Calculated properties

1. dissociation of an isolated AlCl₂ molecule into AlCl and Cl⁻ upon capture of a free electron: B2GP-PLYP-D3(BJ)//ωB97X-D3(BJ) (remark: not checked against measurements) thermochemical threshold energy at 0 K -0.52 eV
2. the gas-phase ion-pair formation e⁻ + Te(tBu)F → TeF⁻ + tBu⁺ + e⁻: PBE0-D3(BJ)//ωB97X-D3(BJ) (remark: not checked against measurements) thermochemical threshold energy at 0 K 6.69 eV
3. dissociation of an isolated SiCl(OSiH₃) molecule into Si(OSiH₃) and Cl⁻ upon capture of a free electron: CCSD(T)//ωB97X-D3(BJ) (remark: not checked against measurements) thermochemical threshold energy at 0 K 1.11 eV
4. gas-phase dissociative electron attachment e⁻ + GaMe3(NHMe2) → GaMe3⁻ + HNMe2: PBE0-D3(BJ)//ωB97X-D3(BJ) (remark: not checked against measurements) thermochemical threshold energy at 0 K 0.96 eV